DFT-HSE06 run on K3FeNp2O9 (P-3m1) finished: calculated bandgap energy = 3.25 eV
DFT-HSE06 run on KTl2TmCl6 (R-3) (remark: 4f levels left out) finished: calculated bandgap energy = 5.09 eV
r²SCAN+rVV10 run on ordered Cs₀.₂₅Rb₀.₂₅K₀.₅I (No. 10) finished: calculated bandgap energy = 4.43 eV
DFT-HSE06 run on ordered Cs₀.₅Rb₀.₅BH₄ (No. 166) finished: calculated bandgap energy = 6.88 eV
DFT-HSE06 run on bismuth antimonide (BiSb) (No. 160) finished: calculated bandgap energy = 0.06 eV
DFT-HSE06 run on ZnCuRbSe₂ (No. 67) finished: calculated bandgap energy = 2.95 eV
DFT-HSE06 run on AlNb4Te8 (R3m) finished: calculated bandgap energy = 0.72 eV
DFT-r2SCAN run on In₁₄Mg₂₀K₃ (No. 221) finished: calculated bandgap energy = 0.00 eV
DFT-HSE06 run on MgAl2O4 (R3m) finished: calculated bandgap energy = 6.37 eV
DFT-HSE06 run on Mn2Ga4O9 (C2/c) finished: calculated bandgap energy = 2.83 eV
r²SCAN+U+rVV10 run on Mn₅CuCl₁₂ (No. 12) finished: calculated bandgap energy = 0.71 eV
r²SCAN+U run on CoRaTeO₆ (No. 5) finished: calculated bandgap energy = 1.93 eV
DFT-HSE06 run on C₄H₅N₅O₄ (No. 7) finished: calculated bandgap energy = 2.45 eV
DFT-HSE06 run on Cu₃Te₂O₆Br₂ (No. 12) finished: calculated bandgap energy = 3.05 eV
DFT-HSE06 run on Be₂RaN₂ (No. 140) finished: calculated bandgap energy = 1.81 eV
DFT-HSE06 run on HgPb₄Br₈ (No. 12) finished: calculated bandgap energy = 2.39 eV
DFT-HSE06 run on ordered Rb₀.₂K₀.₈I₀.₈Br₀.₂ (No. 87) finished: calculated bandgap energy = 5.01 eV
DFT-HSE06 run on Mn₃MgCuO₈ (No. 12) finished: calculated bandgap energy = 2.02 eV
DFT-HSE06 run on Ca3Sb4 (Fdd2) finished: calculated bandgap energy = 0.00 eV
DFT-HSE06 run on GaAgTl₂F₆ (No. 225) finished: calculated bandgap energy = 4.57 eV
DFT-HSE06 run on Bi₅SrO₉ (No. 1) finished: calculated bandgap energy = 1.57 eV
DFT-HSE06 run on CdCaBaP₂ (No. 36) finished: calculated bandgap energy = 1.50 eV
DFT-r2SCAN run on Ni₁₄CoAs (No. 38) finished: calculated bandgap energy = 0.00 eV
DFT-HSE06 run on Na2AuSb (Cmcm) finished: calculated bandgap energy = 0.66 eV